Within DFT-PBEsol, AlGaInAs3 [No. 8] is found to have a calculated smallest direct gap of 0.510 eV.